Computed values

| Compound | Space group | Functional | Result |
|---|---|---|---|
| orthorhombic SrCoO₃ | #33 | r2SCAN+U | Co–O nearest-neighbor distance 1.83 Å; Sr–O nearest-neighbor distance 2.54 Å |
| CsTe2Se | P-1 | r2SCAN+rVV10 | Cs 5p orbital occupancy per atom 6.0; VBM-referenced center of mass of the occupied Cs 5p partial DOS -8.92 eV; Te 5s orbital occupancy per atom 1.9; VBM-referenced center of mass of the occupied Te 5s partial DOS -11.10 eV; Te 5p orbital occupancy per atom 4.2; VBM-referenced center of mass of the occupied Te 5p partial DOS -2.75 eV |
| tetragonal LiCa₂CoN₂ | #136 | DFT (r2SCAN) | μ_Co 1.57 Bohr magnetons; μ_N 0.13 Bohr magnetons |
| monoclinic Ca₅Al₂Sn₅ | #12 | DFT (r2SCAN) | reflectivity at 450 nm 56 %; reflectivity at 550 nm 55 %; reflectivity at 633 nm 53 %; reflectivity at 650 nm 53 % |